Calculated properties

With r2SCAN, we obtain for PtRh5Te8 in F-43m an absorption of a small sphere in water (400 to 700 nm) of 15 μm²/μm³ and an absorption of a small sphere in water (700 to 1350 nm) of 6.3 μm²/μm³.

Calculations on ScGa3Al2 in Cmmm with r2SCAN yield an absorption of a small sphere in water (400 to 700 nm) of 7.6 μm²/μm³ and an absorption of a small sphere in water (700 to 1350 nm) of 2.5 μm²/μm³.

With r2SCAN, we obtain for PrPd2Al in Pnma an absorption of a small sphere in water (400 to 700 nm) of 17 μm²/μm³ and an absorption of a small sphere in water (700 to 1350 nm) of 5.5 μm²/μm³.

Calculations on Hf4ZnIn2 in Cmmm with r2SCAN yield an absorption of a small sphere in water (400 to 700 nm) of 11 μm²/μm³ and an absorption of a small sphere in water (700 to 1350 nm) of 4.6 μm²/μm³.